Formula, System, Method, Remark, Result
Si DB with Si_2O backbonding near the interface of HfO2/SiO2/Si(001), "0.5 Å into the Si from interface 4, the lower (001) face of Si against SiO2, total charge 0, reaction: Si-H + NH3 → Si-NH2 + H2", HISS + transition-state theory with a kT/h prefactor, one path at one site in one model; the molecule starts bonded to another atom; not checked against measurements, "lg(k_f/s⁻¹), ZPE-corrected, at 125 °C -21.1; lg(k_f/s⁻¹), ZPE-corrected, at 400 °C -7.0"
SiO2/Si(110) interface, "Si dangling bond (backed by three Si, a centre of the Pb family) near the interface, 0.7 Å into the Si from interface 2, total charge 0, reaction: Si• + H2 → Si-H + H", HISS + transition-state theory with a kT/h prefactor, "one path at one site in one model; the bonds that change differ from those named; the released atom ends up bonded, not free; the same calculation in HSE06 missed its lab check", "lg(k_f/s⁻¹), ZPE-corrected, at 125 °C 1.2; lg(k_f/s⁻¹), ZPE-corrected, at 400 °C 6.2; log10 k_−1 (k_−1 in s⁻¹, reverse step, ZPE-corrected) at 125 °C 6.6; log10 k_−1 (k_−1 in s⁻¹, reverse step, ZPE-corrected) at 400 °C 9.4"
an O dangling bond (backed by one Si) near the interface of SiO2 on the polar faces of 4H-SiC, "3.3 Å into the amorphous SiO2 from interface 1, the Si face, (0001), of 4H-SiC against SiO2, total charge 0, reaction: O-H → bare O + H on a nearby anion", HISS + transition-state theory with a kT/h prefactor, one path at one site in one model; not checked against measurements, "lg(k_f/s⁻¹), ZPE-corrected, at 125 °C -21.5; lg(k_f/s⁻¹), ZPE-corrected, at 400 °C -7.2"